Simulation summary

Hf2TaMo3 [P4mm] by TM -> average volume per atom 17.6 Å^3/atom